DFT results

Compound & Case & Theory & Remark & Result \\
\hline
I abstraction from adsorbed SiI3OCH(CH2N(CH3)2)(CH3), giving SiI2OCH(CH2N(CH3)2)(CH3)* and I*, on Ni/Si-terminated NiSi(010) (axes b < a < c) & - & optB88-vdW//rev-vdW-DF2 & the same calculation in rev-vdW-DF2 missed its lab check; the surface itself rearranges; it probably has a faster way to split & energy barrier for the surface reaction from the adsorbed initial state 0.14 eV \\
elementary step N2H4* → NH2NH* + H* on Ir(211) precovered with 1.6 cyclopentadienyl groups per nm² & slab cell with a surface area of 1.82 nm² & rev-vdW-DF2 & this method missed its lab check on clean surfaces' barriers & energy barrier for the surface reaction from the adsorbed initial state 0.59 eV; transition-state energy relative to the separately adsorbed products 1.29 eV \\
reaction RhCp(CO)2* → Rh(cyclo[CCHCHCHCH])(CO)2* + H* on Rh(100) & - & optB88-vdW//rev-vdW-DF2 & the same calculation in rev-vdW-DF2 missed its lab check; an adsorbate's ring lies on the surface, and has nearly left its metal & energy barrier for the surface reaction from the adsorbed initial state 0.53 eV \\
N(CH3)2* release from Mo((CH3)3CN)2(N(CH3)2)2* to form Mo((CH3)3CN)2(N(CH3)2)* on Mo(321) bearing a coadsorbed B layer of 16.2 atoms per nm² & slab cell with a surface area of 1.67 nm² & optB88-vdW//rev-vdW-DF2 & the same calculation in rev-vdW-DF2 missed its lab check on clean surfaces' barriers; an adsorbed state may be short-lived & energy barrier for the surface reaction from the adsorbed initial state 0.20 eV \\
the reaction Ru(cymene)(tmm)* → Ru(cyclo[C(CH(CH3)2)CHCHC(CH2)CHCH])(tmm)* + H* on Ru(0001) precovered with 7.5 NH per nm² & 1.59 nm² cell, cymene: p-cymene, tmm: trimethylenemethane & optB88-vdW//rev-vdW-DF2 & the same calculation in rev-vdW-DF2 missed its lab check on clean surfaces' barriers; the layer has a lower arrangement that the search missed & energy barrier for the surface reaction from the adsorbed initial state 1.06 eV \\
SiH3CH3* → SiH2CH3* + H* step on CoSi2(111) with Si termination and 3.4 EtCp per nm² preadsorbed & slab cell with a surface area of 1.49 nm² & RPBE//rev-vdW-DF2 & the layer has a lower arrangement that the search missed; the barrier may be too high, as the path starts above the reactants' lowest state; the reactant is unbound in this method, so this means little & energy barrier for the surface reaction from the adsorbed initial state 2.06 eV \\
dissociation of adsorbed AlCl into adsorbed Al and adsorbed Cl on Al/Ru-terminated RuAl(110) & - & r2SCAN+rVV10//rev-vdW-DF2 & the same calculation in rev-vdW-DF2 missed its lab check; the slab's lower magnetic state isn't used & energy barrier for the surface reaction from the adsorbed initial state 0.77 eV; energy of the activated complex relative to the reactant in the gas phase -2.77 eV \\
reaction TiCpCl3* → Ti(cyclo[CCHCHCHCH])Cl3* + H* on Si-terminated C54-TiSi2(111) precovered with 3.3 (Cp) per nm² & slab cell with a surface area of 1.82 nm² & rev-vdW-DF2 & this method missed its lab check on clean surfaces' barriers; a lower path may have been missed & energy barrier for the surface reaction from the adsorbed initial state 1.74 eV; energy of the activated complex relative to the reactant in the gas phase 1.09 eV \\
reaction Al(N(CH3)2)2(Cp)* → Al(N(CH3)2)(Cp)* + N(CH3)2* on Al-terminated NiAl(100) & - & RPBE//rev-vdW-DF2 & an adsorbate's ring lies on the surface, and has nearly left its metal & energy barrier for the surface reaction from the adsorbed initial state 0.75 eV \\
reaction HfCp2* → Hf(Cp)* + (Cp)* on Si-terminated HfSi(210) (axes b < c < a) & - & RPBE//rev-vdW-DF2 & DFT didn't follow the whole path & energy barrier for the surface reaction from the adsorbed initial state 0.59 eV \\
surface reaction Al(N(CH3)3)(ads) → Al(ads) + N(CH3)3(ads) on Ni2Al3(10-11) with Al termination & - & optB88-vdW//rev-vdW-DF2 & the same calculation in rev-vdW-DF2 missed its lab check & energy barrier for the surface reaction from the adsorbed initial state 0.65 eV \\
reaction Al(CH3CH(CH2)CH3)* → Al* + CH3CH(CH2)CH3* on Al/Cu-terminated θ-CuAl2(101) & - & optB88-vdW//rev-vdW-DF2 & the same calculation in rev-vdW-DF2 missed its lab check & energy barrier for the surface reaction from the adsorbed initial state 0.78 eV \\
TiCl(ads) → Ti(ads) + Cl(ads) on mixed Si/Ti-terminated Ti5Si3(0001) & - & rev-vdW-DF2 & this method missed its lab check & energy barrier for the surface reaction from the adsorbed initial state 0.46 eV \\
reaction cyclo[C(CH3)N(CH3)SiHN(CH3)]* → SiHN(C(CH3)(NCH3))(CH3)* on Co(0001) & - & rev-vdW-DF2 & this method missed its lab check; DFT didn't follow the whole path & energy barrier for the surface reaction from the adsorbed initial state 0.24 eV \\